First-principles data

NbHfSe2Te2 [P-6m2, hexagonal], external pressure of 3 GPa by PBE+D3(BJ) => average volume per atom 23.4 Å³ per atom
HfPtSe4 [P2/m, monoclinic], (100)-plane biaxial strain: +1.5% by r²SCAN => computed Eg 0.18 eV
TaNbCN [P-6] by GGA-PBE => average volume per atom 11.9 Å³ per atom
Nb2AlCN2 [I4mm, tetragonal] by GGA-PBEsol => average volume per atom 10.1 Å³ per atom
RuWO5 [Amm2, orthorhombic], (100)-plane biaxial strain: -1.5% by WC (remark: doubtful: it includes the strain energy of another functional's geometry) => ΔE vs. the undeformed cell 15.76 meV/atom
Nb2CB [R-3m, rhombohedral], constrained to the Mo2CB lattice by r²SCAN => N(E) within ~0.2 eV of EF 0.348 states/eV per atom, mean magnitude of the group velocity on the Fermi surface 5.572 10⁵ m/s
Y2CuO4 [I4/mmm], at 8 GPa by GGA-PBE => computed Eg 0.00 eV
MoCrSb4 [P2, monoclinic] by PET-OMat-S (machine-learned potential) => average volume per atom 23.4 Å³ per atom
CoGa3 [P42/mnm, tetragonal], -2% uniaxial deformation along [100] by PW91 => N(E) within ~0.4 eV of EF 0.398 states/eV per atom
K2Ag2SeTe [P4mm], +1% biaxial strain in the (001) plane by GGA-PBEsol => cell length a 4.620 Å, unit-cell parameter c 7.676 Å, volumetric mass density 5.072 g cm⁻³, average distance from each atom to its closest neighbor 3.004 Å, shortest center-to-vertex distance in the Se coordination polyhedron 2.804 Å, distance from selenium to the furthest atom in its first coordination sphere 2.804 Å
Li4Sb3Br3 [Cm] by GGA-PBE => heat of formation -0.88 eV atom⁻¹
InAlGa2N3P [Pm, monoclinic] by GGA-PBE => average volume per atom 14.6 Å³ per atom
TiHfMoSi6 [P2, monoclinic] by PET-MAD-S 1.6 (machine-learned potential) => lowest Γ-point phonon frequency excluding acoustic modes (imaginary reported as negative) 133.6 1/cm
Cu4OCl2 [I4/mmm, tetragonal], external pressure of 9 GPa by GGA-PBEsol => average volume per atom 13.1 Å³ per atom
B31 manganese monophosphide, +3% [010] uniaxial strain, lateral dimensions fixed by GGA-PBE => average distance from each atom to its closest neighbor 2.269 Å, shortest center-to-vertex distance in the P coordination polyhedron 2.269 Å, distance from phosphorus to the furthest atom in its first coordination sphere 2.680 Å
Na4Mn4PAs3 [Pmm2] by LDA => N(E) within ~0.4 eV of EF 0.616 states/eV per atom, spin polarisation of the electronic states near the Fermi level -14.61 %, largest local spin magnetic moment μ_spin 1.749 μ_B